N12-SX run on trigonal Cd₃ZnS₂Te₂ (P3m1) finished: calculated direct band gap = 1.004 eV, direction-averaged hole mass m_h (harmonic mean) = 0.345 m0